Q: What does mBEEF give for HoFe3C2 in P6/mmm?
A: The net magnetic moment μ is 1.0 μB/atom.

Q: What does GGA-PBEsol give for TlNiO3 in Pnma?
A: The net magnetic moment μ is 0.0 μB/atom.

Q: What does GGA-PBEsol give for the (100) surface of tetragonal VGeSb in P4/nmm, #129 (7.2 Å thick film)?
A: The net magnetic moment μ is 0.3 μB/atom.

Q: What does r2SCAN meta-GGA give for the (0001) surface of rhombohedral MnIr2Al4 in R-3m, #166 (13.4 Å thick film)?
A: The net magnetic moment μ is 0.5 μB/atom.

Q: What does HSE06 hybrid DFT give for the (010) surface of monoclinic FeBi2F8 in C2/m, #12 (3.7 Å thick film)?
A: The net magnetic moment μ is 0.4 μB/atom.

Q: What does GGA-PBEsol give for the (100) surface of orthorhombic LiGdO2 in Pnma, #62 (11.3 Å thick film)?
A: The net magnetic moment μ is 1.8 μB/atom.

Q: What does SCAN+rVV10 give for tetragonal Rb2IrClBr5 in I4mm, #107?
A: The net magnetic moment μ is 0.1 μB/atom.

Q: What does r2SCAN meta-GGA give for a (110) film of DyAl (about 10 Å thick, with Lu for the outermost Dy)?
A: The net magnetic moment μ is 1.2 μB/atom.

Q: What does r2SCAN meta-GGA give for the (11-20) surface of rhombohedral CrZrCN in R3m, #160 (4.7 Å thick film) (remark: not the ground state)?
A: The net magnetic moment μ is 0.3 μB/atom.

Task: estimate the HSE06 hybrid DFT result for monoclinic MgMnIn4Se3S5 in Cm, #8.
Answer: net magnetic moment μ 0.4 μB/atom

Task: estimate the DFT-LDA result for the (110) surface of tetragonal CrGeO4 in I4_1md, #109 (8.8 Å thick film).
Answer: net magnetic moment μ 0.3 μB/atom

Task: estimate the r2SCAN meta-GGA result for the (100) surface of tetragonal NbNiSi2 in P4/nmm, #129 (3.5 Å thick film).
Answer: net magnetic moment μ 0.0 μB/atom

Q: What does r2SCAN+rVV10 give for rhombohedral CoNi3Cu4 in R3m, #160?
A: The net magnetic moment μ is 0.4 μB/atom.

Q: What does TM give for monoclinic RuFeIr3 in C2/m, #12?
A: The net magnetic moment μ is 0.5 μB/atom.

Task: estimate the GGA-PBEsol result for the (100) surface of tetragonal Cs4RhO4 in I4/m, #87 (12.9 Å thick film) (remark: not the ground state; doubtful: two programs disagree under PBEsol).
Answer: net magnetic moment μ 0.3 μB/atom

Q: What does WC give for monoclinic CoCu3 in C2/m, #12?
A: The net magnetic moment μ is 0.4 μB/atom.

Task: estimate the DFT-LDA result for a thin film exposing the (100) face of NbNi8 (roughly 11 Å in thickness, a {110} face of the cubic parent, outermost nickel substituted with cobalt).
Answer: net magnetic moment μ 0.5 μB/atom

Task: estimate the GGA-PBEsol result for monoclinic FePt2Ni in C2/m, #12.
Answer: net magnetic moment μ 1.2 μB/atom

Q: What does HSE06 hybrid DFT give for tetragonal FePd2Au in P4/mmm, #123 (remark: doubtful: the run may have ended in a false, metastable or unconverged electronic or spin state)?
A: The net magnetic moment μ is 1.0 μB/atom.

Q: What does GGA-PBEsol give for the (110) surface of tetragonal Co5Pd in P4/mmm, #123 (5.4 Å thick film)?
A: The net magnetic moment μ is 1.6 μB/atom.

Q: What does WC give for the (0001) surface of rhombohedral MnFe4 in R-3m, #166 (8.0 Å thick film)?
A: The net magnetic moment μ is 2.0 μB/atom.

Q: What does DFT-LDA give for tetragonal RuRhNi2Cu8 in I4/mmm, #139?
A: The net magnetic moment μ is 0.0 μB/atom.

Q: What does HSE06 hybrid DFT give for a thin film exposing the (100) face of Mg2Ru2Sn (~10 Å thick, indexed on the ordered crystal's axes, outermost Mg replaced by Cd) (remark: doubtful: the cells may be in different spin or electronic states, so their differences needn't come from the stated change)?
A: The net magnetic moment μ is 0.2 μB/atom.

Task: estimate the GGA-PBEsol result for the (100) surface of Co3Ag2Cu2 in I4mm (6.6 Å film).
Answer: net magnetic moment μ 0.7 μB/atom

Q: What does DFT-LDA give for monoclinic CrTeSe4 in P2/m, #10?
A: The net magnetic moment μ is 0.4 μB/atom.

Task: estimate the GGA-PBEsol result for the (100) surface of ThCr2Si2-type TbFe2Ge2 in I4/mmm (5.9 Å film).
Answer: net magnetic moment μ 1.9 μB/atom

Task: estimate the GGA-PBEsol result for a (100) film of ZrCoPt2 (about 8 Å thick ({110} on the underlying tetragonal axes)).
Answer: net magnetic moment μ 0.3 μB/atom

Task: estimate the HSE06 hybrid DFT result for the (001) surface of tetragonal PtNi2 in I4_1/amd, #141 (11.0 Å thick film).
Answer: net magnetic moment μ 0.7 μB/atom

Q: What does r2SCAN meta-GGA give for a (100) film of Fe7Ni3 (about 13 Å thick ({110} on the underlying cubic axes), with Co for the outermost Fe)?
A: The net magnetic moment μ is 2.1 μB/atom.

Q: What does HSE06 hybrid DFT give for the (111) surface of cubic Co6BSn2 in Fm-3m, #225 (4.3 Å thick film)?
A: The net magnetic moment μ is 1.2 μB/atom.

Task: estimate the GAM result for Mn2Hf3S8 in C2/m.
Answer: net magnetic moment μ 0.8 μB/atom

Q: What does r2SCAN+rVV10 give for the (10-11) surface of NaMnCl3 in R-3 (5.4 Å film)?
A: The net magnetic moment μ is 1.0 μB/atom.